DFT results

With r2SCAN, we obtain for P42/nmc-phase HfO2 with 12.5% La and 6.25% Ce cation substitution, compensated by vacancies on 3.12% of the O sites (zero stress, one Hf26La4Ce2O62 special quasirandom structure (SQS)) (remark: the same calculation in r2SCAN+rVV10 missed its lab check; the tetragonal cell is distorted, and is tetragonal only on average; the cell is held, and may deform if free) a mean static permittivity (at fixed strain) of 26.6, a lowest principal static permittivity (at fixed strain) of 23.8, a middle principal static permittivity (at fixed strain) of 26.9 and a highest principal static permittivity (at fixed strain) of 29.2.
With HSE06 on r²SCAN geometries, we obtain for an O atom (neighbours Zn at 1.99 Å (which has 4 O), In at 2.15 Å (6 O), In at 2.20 Å (5 O), In at 2.31 Å (6 O); 2.74 Å from the defect) at an O vacancy holding two H (charge +1; as two H on metals; the missing O was bonded to 4 In and 1 Zn; nearest metals Zn at 1.9 Å, In at 2.4 Å, In at 2.6 Å, In at 2.8 Å and In at 2.8 Å) in non-crystalline In-Zn oxide of metal composition In:Zn = 5:1 (remark: a learned potential made the glass; the structure isn't a minimum in HSE06; this form is never the stable one in HSE06) an isotropic ¹⁷O hyperfine coupling of -11.1 MHz, a principal ¹⁷O hyperfine value (smallest in size) of -1.9 MHz, a principal ¹⁷O hyperfine value (middle in size) of -2.0 MHz and a principal ¹⁷O hyperfine value (largest in size) of -29.5 MHz.
With r2SCAN, we obtain for a H interstitial in CuAl2 (I4/mcm) (in equilibrium with H2 at 1 bar, compound phases excluded) (remark: not checked against measurements) a log10 of the solubility in H atoms per host atom (100 °C) of -8.9, a log10 of the solubility in H atoms per host atom (400 °C) of -6.3 and a log10 of the solubility in H atoms per host atom (800 °C) of -5.1.
With transition-state theory on rev-vdW-DF2//r²SCAN+rVV10, we obtain for the reaction Mo(MeCp)(CO)2(NO) → Mo(MeCp)(CO)2(NO)* (between the inhibitors; Mo(MeCp)(CO)2(NO) = dicarbonyl(methylcyclopentadienyl)(nitrosyl)molybdenum) at a full inhibitor layer of butanethiol (bound by BuSH → C4H9S* + ½ H2; 5.9 per nm²), less one molecule per cell, on pristine Mo(110) (cell footprint 1.54 nm², gas pressure set to 10 Pa) (remark: not checked against measurements; from a constrained structure, not a true saddle; the inhibitors move aside, over an unknown barrier; the top may be a constrained point on the way into the layer; with estimated vibrations) a log10 of the rate constant of the reaction from the adsorbed state in s⁻¹ (250 °C) of 0.8.